Simulation summary

## (100)-oriented VGeSb surface [No. 129], 7.2 Å thick
GGA-PBEsol results
work function Φ: 4.47 eV

## (101̄0)-oriented BaMgAu surface [No. 189], 7.0 Å thick
r²SCAN results
near-Fermi-level density of states (DOS, window half-width ≈ 0.2 eV): 0.691 states/eV per atom

## CdAs2 [P41212]
r²SCAN results
E_form: -0.15 eV/atom
measured: CdAs2 (I4122): formation enthalpy = -4.2 kcal/mol (298 K)

## CsMnO₆At [No. 149], neutral vacancy on the oxygen sublattice, 27-atom simulation cell
r²SCAN results
mean outward relaxation of the nearest neighbours around the defect: 0.160 Å
largest host-atom relaxation distance: 0.580 Å